Sn8Ni4Pt3Pd in I4mm
functional: DFT-PBEsol
remark: doubtful: the cell and its end members may not have kept one structure
ΔE_mix vs. P4mm PdNiSn2 and P4mm PtNiSn2: 0.040 meV per atom